DFT results

* Cu5Ge [No. 155]: DFT-PBEsol wavenumber of the lowest-lying optical phonon at the Brillouin zone centre (negative if imaginary) 108.4 1/cm